Computed values

N<sub>2</sub>OTi<sub>6</sub> [P-31m, #162] by PBEsol+DMFT -> largest lasting moment of a d shell in the paramagnet 0.082 μB, largest instantaneous moment of a d shell 1.549 μB, mass enhancement of the quasiparticles 1.189
BaRh2GaAs [I4mm], +1% biaxial strain in the (100) plane by PBEsol+DMFT -> largest lasting moment of a d shell in the paramagnet 0.047 μB, largest instantaneous moment of a d shell 1.175 μB, mass enhancement of the quasiparticles 1.068